Formula & Space group & System & Theory & Remark & Result \\
\hline
CsLiZrF6 & P312 & neutral O interstitial, 27-atom cell & DFT-r2SCAN & - & theoretical widest gap near the Fermi level 4.035 eV; theoretical gap between filled and empty levels 4.035 eV \\
BCa2Ir & No. 160 & - & WC & - & density of states within about 0.4 eV of the Fermi level 0.607 states/eV per atom \\
CaS5Sn2 & No. 59 & neutral vacancy on the Ca sublattice (VCa), 32-atom cell, μi = μi(pure element) & PET-OMat-S+D3(BJ) (machine-learned potential) & - & defect formation energy 6.64 eV \\
WMoSSe3 & Pmm2 & neutral Mo-on-Se antisite (site 2 of 3), 48-atom cell & optB88-vdW & - & net spin moment of the cell 2.002 μB; largest spin moment on one atom 1.690 μB \\
Co2LaPSi & No. 107 & (100) facet, film 5.9 angstroms in thickness & DFT-PBEsol & - & surface energy 1.70 J/m² \\
manganese (Mn) & No. 166 & (0001) facet, film 9.9 angstroms in thickness & DFT-PBEsol & - & density of states within about 0.2 eV of the Fermi level 1.295 states/eV per atom \\
SrCaHgP2 & Cmc21 & Ba substituting for Sr, 1 in 6 & DFT-r2SCAN & - & lattice constant a 4.273 Å; lattice constant b 16.94 Å; lattice constant c 6.946 Å; mean distance from the doped site to its 5 nearest neighbours 3.207 Å; change in volume per atom 1.139 % \\
IrPt & - & (001) film, about 8 Å thick, with Co for the outermost Ir & DFT-r2SCAN & - & net moment 0.71 μB per atom \\
Pd2Ni2Zn3 & R-3m & (10-11) surface, 7.0 Å film & DFT-PBEsol & - & work function 4.35 eV \\
alpha-O4TeV & No. 14 & (001) facet, film 6.0 angstroms in thickness & DFT-PBEsol & - & ionization potential 4.25 eV \\
rutile-type ruthenium dioxide & - & substitutional Br on the O site (BrO), 1 in every 16 substituted & MS2 & - & density of states within about 0.4 eV of the Fermi level 0.537 states/eV per atom \\
BaNi4O8 & No. 166 & substitutional S on the Ni site (SNi) (site 1 of 2), 1 in every 8 substituted & DFT-HSE06 & doubtful: it includes the strain energy of another functional's geometry & substitution energy -1.38 eV \\
Be12Mo & No. 139 & neutral vacancy on the Be sublattice (VBe) (10-fold site), Mo-rich limit, 52-atom supercell & MACE-MPA-0 (machine-learned potential) & - & defect formation energy 1.33 eV \\
Al8CaMg3 & No. 156 & neutral vacancy on the Al sublattice (VAl) (site 4 of 4), calculated in a cell of 36 atoms & SCAN+rVV10 & - & density of states within about 0.4 eV of the Fermi level 0.429 states/eV per atom \\
Ag2Pd5Te & No. 107 & - & DFT-PBEsol & - & density of states within about 0.4 eV of the Fermi level 0.481 states/eV per atom \\
Ge6TeSe5 & Cm & (010) surface, 5.9 Å film & rev-vdW-DF2 & doubtful: it includes the strain energy of another functional's geometry & surface energy 0.51 J/m² \\
Ta3V2C5 & - & (100) film, about 9 Å thick ({211} on the underlying cubic axes) & DFT (LDA) & - & density of states within about 0.2 eV of the Fermi level 0.397 states/eV per atom \\
SnTe4W & No. 1 & - & HSEsol & - & density of states within about 0.4 eV of the Fermi level 0.443 states/eV per atom \\
wurtzite boron phosphide & - & (10-10) facet, film 8.3 angstroms in thickness & r2SCAN+D4 & - & electron affinity 4.39 eV \\
K2PRb & No. 225 & - & DFT-r2SCAN & doubtful & hole mass (harmonic mean over directions) 1.163 m_e \\
β-zirconium monosilicide & - & substitutional Ni on the Si site (NiSi), 1 in every 12 substituted & DFT-r2SCAN & - & lattice constant a 3.786 Å; lattice constant b 9.950 Å; lattice constant c 3.744 Å; mean distance from the doped site to its 9 nearest neighbours 2.677 Å; change in volume per atom 0.078 % \\
HfZrN2 & P-6m2 & C substituting for N, 5.56% C & DFT-r2SCAN & - & density of states within about 0.4 eV of the Fermi level 0.244 states/eV per atom \\
HoCo2Si2 & I4/mmm & - & DFT-r2SCAN & - & volume 14.3 Å³ per atom \\
Cd2Mg2STe3 & No. 1 & substitutional Bi on the Te site (BiTe) (next to 3 Cd and 1 Mg), 1 in every 12 substituted & DFT-PBEsol & doubtful & net spin moment of the cell 0.498 μB; largest spin moment on one atom 0.118 μB \\
CoFeNi & - & film with its surfaces parallel to the (001) planes, ~11 Å thick, indexed on the ordered crystal's axes, outermost Fe replaced by Cu & DFT-PBEsol & - & net moment 1.31 μB per atom \\
Ba4SrIn6 & P-6m2 & - & DFT-PBEsol & - & density of states within about 0.4 eV of the Fermi level 0.700 states/eV per atom \\
CoGe4Ni7 & No. 6 & substitutional Cu on the Ni site (CuNi) (site 2 of 7), 1 in every 14 substituted & DFT-r2SCAN & - & substitution energy 0.68 eV \\
CdCl3FRb2 & No. 71 & substitutional Ba on the Rb site (BaRb), 1 in every 10 substituted & DFT-PBEsol & - & substitution energy -0.98 eV \\
NO3Sc3 & No. 11 & substitutional C on the N site (CN), 1 in every 4 substituted & SCAN+rVV10 & - & theoretical widest gap near the Fermi level 0.462 eV; theoretical gap between filled and empty levels 0.462 eV \\
AsO8VY2 & No. 119 & (100) facet, film 3.5 angstroms in thickness & DFT-PBEsol & - & electron affinity 3.53 eV \\
Pd3AuSn6 & R-3m & (11-20) surface, 6.6 Å film & DFT-PBEsol & - & surface energy 0.81 J/m² \\
monoclinic InVO4 & C2/m & Au substituting for In (site 1 of 2), 1 in 4 & DFT-PBEsol & - & theoretical gap between filled and empty levels 0.459 eV \\